First-principles data

r²SCAN+rVV10 on rev-vdW-DF2 geometries predicts that an ordered monolayer of the alcohol C4H10O (R-OH → RO* + H*, R = butyl, H* on a surface anion) on bare (110) surface of RuO2 (2.55 molecules per square nanometre, with 1 in the computational cell) (remark: not checked against measurements; r2SCAN+rVV10's magnetism here may be an artefact) has a work function Φ of the uncoated substrate of 5.61 eV.